First-principles data

the RPA on a reaction (on r2SCAN's orbitals) gives B19 MoRh (Pmma) an energy released on reaction with solid S (RPA) of 1.39 eV per S atom.
the RPA on a reaction (on r2SCAN's orbitals) gives beta-MoB (Cmcm) an energy released on reaction with solid S (RPA) of 1.07 eV per S atom.
the RPA on a reaction (on r2SCAN's orbitals, with some energies from r2SCAN) predicts that MgCuAs (P4/nmm) (remark: with the correction of another form of a product) has an energy released on reaction with solid S (RPA) of 2.18 eV per S atom.
the RPA on a reaction (on r2SCAN's orbitals, with some energies from r2SCAN) predicts that MoAlGe (P3_212) (remark: with the correction of another form of a product) has an energy released on reaction with solid S (RPA) of 1.87 eV per S atom.
the RPA on a reaction (on r2SCAN's orbitals) predicts that FeCo8 (I4/mmm) has an energy released on reaction with solid S (RPA) of 0.99 eV per S atom.